Computed values

According to r2SCAN, TaMnAu₆ in C2/m has a mean Ta-site bond distance (CN = 12) of 2.887 angstrom.
At the r2SCAN level, Ta₅Cu in C2/m shows a mean Ta-site bond distance (CN = 12) of 2.931 angstrom.